Ba2Si3O8 (P21), (001) surface, ending in O over Ba, from the bulk band edges; r2SCAN; electron affinity (EA) 0.38 eV
TaVO5 (P4/n), (101) surface plane, terminated by O over a half layer of O and O, from the bulk band edges; HSE06; VBM depth below vacuum 9.57 eV
ZnNiP4O12 (C2/c); r2SCAN+U; minimum P–O interatomic distance 1.47 Å; minimum Zn–O interatomic distance 2.00 Å; minimum Ni–O interatomic distance 2.01 Å
Hg3CdS4 (Pmn21), interstitial H; r2SCAN+rVV10 with HSE06 band edges; (1+/0) CTL above the VBM 0.89 eV; (1+/0) CTL below the CBM 0.00 eV
MoTe2 (Cmce), (001) surface plane, terminated by Te over Mo, pattern: 2 of 2 that end so, from the bulk band edges; HSE06; VBM depth below vacuum 5.15 eV [experimental value: MoTe2 (P63/mmc): ionisation energy = 4.9 eV ((0001) face, photoemission)]
strontium vanadate fluorapatite (Sr5V3O12F), Mo on the vanadium site; r2SCAN with HSE06 band edges; ZPL energy for hole capture by the 0 charge state 4.38 eV; relaxation energy E_rel (hole capture, initial charge 0) 1.36 eV; mean phonon energy of the q → q + 1 hole-capture transition with q = 0 71 meV; Huang–Rhys factor (lower bound) for hole capture in the 0 charge state 19.1; classical activation energy for non-radiative capture of a hole by the defect with charge 0 1.69 eV; vertical emission energy for radiative hole capture by the 0 state 3.03 eV
Ruddlesden-Popper Ba2SnO4, vacant O site, site 4e at 0 0 0.16; r2SCAN with HSE06 band edges (remark: further charges may be stable); ZPL energy for hole capture by the +1 charge state 2.57 eV; relaxation energy E_rel (hole capture, initial charge +1) 0.93 eV; mean phonon energy of the q → q + 1 hole-capture transition with q = +1 46 meV; Huang–Rhys factor (lower bound) for hole capture in the +1 charge state 20.1; classical activation energy for non-radiative capture of a hole by the defect with charge +1 0.72 eV; vertical emission energy for radiative hole capture by the +1 state 1.64 eV
La2NBr2F (Ibam), Mg on La's site; HSE06; (1+/1-) CTL above the VBM 0.96 eV; (1+/1-) CTL below the CBM 2.80 eV
Ca2PdAl3 (P63/mmc), (10-10) surface, ending in Ca2Al over 2 Al; r2SCAN; Al surface-atom displacement along the outward normal, referenced to the slab center -0.04 Å; Ca surface-atom displacement along the outward normal, referenced to the slab center 0.09 Å
sodalite-type Mg4P6N12S, vacant N site; r2SCAN with HSE06 band edges; zero-phonon line for electron capture in charge state +1 3.21 eV; Franck-Condon shift dFC for capture of an electron by a center of charge +1 1.73 eV; average phonon energy ⟨ħω⟩ for electron trapping at a defect of charge +1 61 meV; lower bound on the HR factor for electron capture at charge +1 28.5; classical ΔEb for nonradiative electron capture at charge +1 0.32 eV; emission peak energy for radiative electron capture in charge state +1 1.48 eV
NiHfF6 (Fm-3m), (100) surface, ending in half a plane of F over NiHfF4; r2SCAN+U; F surface-atom displacement along the outward normal, referenced to the slab center 0.01 Å
Ga2HfBr6 (P-31m); r2SCAN+rVV10; average volume per atom 32.6 Å3/atom